First-principles data

La4Ga3 (R-3) by PET-OMAD-S (machine-learned potential) (remark: without LO-TO splitting) → highest optical phonon frequency at Γ 151 cm-1
BiSr2I (R-3m) by MACE-MPA-0 (machine-learned potential) → V/N 41.4 A^3/atom
Cr2CN (Pmma) by DFT-PBEsol → V/N 8.0 A^3/atom
Mg2HgS2Se (R3m) by DFT-HSE06 → formation energy -1.09 eV/atom
PbFe3Te2 (P63/mmc) by rVV10 (remark: without LO-TO splitting) → highest optical phonon frequency at Γ 247 cm-1
Ga4AgNiPt2 (Pm) by DFT-PBEsol → V/N 15.1 A^3/atom
dizirconium silicide (Pnma) by mBEEF → theoretical E_g 0.00 eV [measured: Zr2Si (tetragonal, I4/mcm): band gap = 0 eV (metallic, no gap)]
SnSi3CGe3 (P3m1) by DFT-r2SCAN → unit-cell edge length a 3.812 Å, unit-cell edge length c 12.65 Å, volumetric mass density 4.516 g/cm3, average nearest-neighbor distance 2.242 Å